DFT results

| crystal | space group | method | remark | result |
|---|---|---|---|---|
| BaSrTa2N2O4 | I4mm | r2SCAN+D3(BJ)-ATM | doubtful: the cell and its end members may not have kept one structure | SrTaNO₂–BaTaNO₂ mixing energy (P4mm endmembers as reference) 5.767 meV/atom |
| Al₂AsIn₂N₃ | Pm | r2SCAN-L | doubtful: it includes the strain energy of another functional's geometry | ΔE_f -0.47 eV atom⁻¹ |